| crystal | space group | theory | net moment [μB per atom] |
|---|---|---|---|
| Yb₂Fe₃Si₅ | P4/mnc, No. 128 | DFT-r2SCAN | 0.07 |
| WMoF₆ | R3̄, No. 148 | r2SCAN+U | 0.00 |
| Ba₂TaNbO₆ | Fm3̄m, No. 225 | DFT-r2SCAN | 0.00 |
| AgCoRhF₆ | P312, No. 149 | r2SCAN+U | 0.33 |